Computed values

According to r²SCAN+rVV10, a C atom (bonded to H, 2 C and Zr; one of 5 alike) of intact adsorbed ZrCp(NMe2)3 on bare monoclinic ZrO2(-111) (coverage 0.75 per nm²) has an internuclear distance of the carbon-hydrogen bond of 1.08 Å, a C–C bond length of 1.41 Å, an internuclear distance of the carbon-zirconium bond of 2.63 Å and a perpendicular height above the outermost heavy atom of the adsorbate-free substrate of 4.1 Å. At the r²SCAN+rVV10 level, a C atom (bonded to 2 H and 2 F) of intact adsorbed CH2F2 on clean (100)-oriented TiN surface (adsorbate coverage of 0.86 per nm²) shows an internuclear distance of the carbon-hydrogen bond of 1.09 Å, an internuclear distance of the carbon-fluorine bond of 1.37 Å and a perpendicular height above the outermost heavy atom of the adsorbate-free substrate of 2.9 Å. At the r²SCAN+rVV10 level, a C atom (bonded to 3 H and N) of intact adsorbed MeNH2 on HfO2(-111) (monoclinic, hydroxylated, 2.3 terminal OH nm⁻² + 2.3 bridging OH nm⁻²) (adsorbate coverage of 0.76 per nm²) shows an internuclear distance of the carbon-hydrogen bond of 1.09 Å, an internuclear distance of the carbon-nitrogen bond of 1.47 Å and a perpendicular height above the outermost heavy atom of the adsorbate-free substrate of 1.5 Å. According to r²SCAN+rVV10, a C atom (in C3H6O; bonded to 3 H and C; one of 2 alike) of reacted acetone (turned into C3H7O2 (with OH from the slab, on Ti)) on hydroxylated (001) face of anatase-phase TiO2 bearing 4.7 terminal OH groups per square nanometer (adsorbate coverage of 0.78 per nm²) (remark: the real surface's full reconstruction is left out; other products may be lower) has an internuclear distance of the carbon-hydrogen bond of 1.09 Å, a C–C bond length of 1.52 Å and a perpendicular height above the outermost heavy atom of the adsorbate-free substrate of 2.3 Å. At the r²SCAN+rVV10 level, a C atom (in C2H3O2; bonded to 3 H and C) of reacted acetic acid (split into C2H3O2 (on Zn) and H (on O)) on hydroxylated wurtzite ZnO(10-10) with 3.0 terminal OH, 3.0 bridging OH and 3.0 H2O per nm² (adsorbate coverage of 0.75 per nm²) (remark: other products may be lower) shows an internuclear distance of the carbon-hydrogen bond of 1.09 Å, a C–C bond length of 1.51 Å and a perpendicular height above the outermost heavy atom of the adsorbate-free substrate of 2.1 Å. At the r²SCAN+rVV10 level, a surface C atom (bonded to 2 H, and to N of the adsorbate; 0.9 Å above the adsorbate-free surface's top heavy atom) beside reacted atomic N (turned into CH3N (with CH3 from the slab, on Si)) on CH3-terminated amorphous SiO2 (4.1 Si-CH3 nm⁻²) (adsorbate coverage of 0.69 per nm²) (remark: one small patch, and a learned potential made the glass; other products may be lower) shows an internuclear distance of the carbon-hydrogen bond of 1.08 Å and a C–N bond length to the adsorbate of 1.39 Å. According to r²SCAN+rVV10, a C atom (bonded to H, 2 C and Ru; one of 4 alike) of intact adsorbed Ru(EtCp)2 on clean (010) face of orthorhombic NiSi (Pnma, shortest axis b) (adsorbate coverage of 0.44 per nm²) (remark: the thin slab distorts; the surface is metastable, as it has a lower form; partly dissociated, with a bond stretched by over 18%) has an internuclear distance of the carbon-hydrogen bond of 1.08 Å, a shortest C–C bond length of 1.43 Å, a longest C-C bond distance of 1.44 Å, an internuclear distance of the carbon-ruthenium bond of 2.24 Å and a perpendicular height above the outermost heavy atom of the adsorbate-free substrate of 2.7 Å. According to r²SCAN+rVV10, a C atom (in CH3; bonded to 3 H, and to Ga of the surface) of reacted GaMe3 (split into C2H6Ga (on O) and CH3 (on Ga)) on β-Ga2O3 (010) surface without adsorbates (adsorbate coverage of 0.73 per nm²) (remark: the surface is metastable, as it has a lower form; other products may be lower) has an internuclear distance of the carbon-hydrogen bond of 1.09 Å, an interatomic distance of the C-Ga bond (adsorbate to substrate) of 1.95 Å and a perpendicular height above the outermost heavy atom of the adsorbate-free substrate of 1.8 Å. According to r²SCAN+rVV10, a C atom (in a molecule with no bond to the surface; bonded to H, 2 C and Ru; one of 5 alike) of intact adsorbed (2,4-dimethylpentadienyl)(ethylcyclopentadienyl)ruthenium on a-Al2O3 with OH coverage of 7.2 nm⁻² (adsorbate coverage of 0.90 per nm²) (remark: one small patch, and a learned potential made the glass; the surface is metastable, as it has a lower form) has an internuclear distance of the carbon-hydrogen bond of 1.08 Å, a C–C bond length of 1.43 Å, an internuclear distance of the carbon-ruthenium bond of 2.20 Å and a perpendicular height above the outermost heavy atom of the adsorbate-free substrate of 2.9 Å. At the r²SCAN+rVV10 level, a C atom (bonded to H and 2 C, and to Ru of the surface; one of 2 alike) of intact adsorbed HfCp2Me2 on clean (0001) surface of ruthenium (adsorbate coverage of 0.99 per nm²) (remark: partly dissociated, with a bond stretched by over 18%) shows an internuclear distance of the carbon-hydrogen bond of 1.08 Å, a shortest C–C bond length of 1.40 Å, a longest C-C bond distance of 1.46 Å, an interatomic distance of the C-Ru bond (adsorbate to substrate) of 2.44 Å and a perpendicular height above the outermost heavy atom of the adsorbate-free substrate of 2.4 Å. According to r²SCAN+rVV10, a C atom (bonded to 3 H and O; one of 4 alike) of intact adsorbed Ti(OMe)4 on Si-terminated bare CoSi2(111) surface (outermost trilayer Si-Co-Si) (adsorbate coverage of 0.91 per nm²) has an internuclear distance of the carbon-hydrogen bond of 1.09 Å, an internuclear distance of the carbon-oxygen bond of 1.44 Å and a perpendicular height above the outermost heavy atom of the adsorbate-free substrate of 2.7 Å. At the r²SCAN+rVV10 level, a C atom (bonded to 2 H and 2 C; one of 2 alike) of intact adsorbed BuSH on bare Co(0001) (coverage 1.19 per nm²) (remark: at best metastable, as a reacted form is lower) shows an internuclear distance of the carbon-hydrogen bond of 1.10 Å, a C–C bond length of 1.52 Å and a perpendicular height above the outermost heavy atom of the adsorbate-free substrate of 3.8 Å. According to r²SCAN+rVV10, a C atom (in C9H17HfN2; bonded to H, 2 C and Hf; one of 5 alike) of reacted HfCp(NMe2)3 (split into C9H17HfN2 (on O) and C2H6N (on Sn)) on bare rutile SnO2(110) (coverage 0.78 per nm²) (remark: other products may be lower) has an internuclear distance of the carbon-hydrogen bond of 1.08 Å, a shortest C–C bond length of 1.41 Å, a longest C-C bond distance of 1.42 Å, an internuclear distance of the carbon-hafnium bond of 2.51 Å and a perpendicular height above the outermost heavy atom of the adsorbate-free substrate of 3.7 Å. According to r²SCAN+rVV10, a C atom (bonded to 2 H, C and Zn; one of 2 alike) of intact adsorbed ZnEt2 on (100)-oriented Si0.5Ge0.5 with a bare surface (tilted dimers, p(2×2) superstructure) (adsorbate coverage of 0.82 per nm²) (remark: one random arrangement of the alloy; at best metastable, as a reacted form is lower) has an internuclear distance of the carbon-hydrogen bond of 1.10 Å, a C–C bond length of 1.53 Å, an internuclear distance of the carbon-zinc bond of 1.95 Å and a perpendicular height above the outermost heavy atom of the adsorbate-free substrate of 1.6 Å.